Simulation summary

intermetallic V5W3Pd4 [I4mm, No. 107] by PET-OMat-S (machine-learned potential) → K0 193 GPa
lanthanum yttrium lutetium nitride LaYLu4N6 [C2, No. 5] by PET-MAD-S 1.6 (machine-learned potential) → K0 151 GPa
intermetallic Ba5Ca [P-62m, No. 189] by PET-OMAD-S (machine-learned potential) → K0 8 GPa
intermetallic V5W3Sn [Imm2, No. 44] by PET-OMAD-S (machine-learned potential) → K0 197 GPa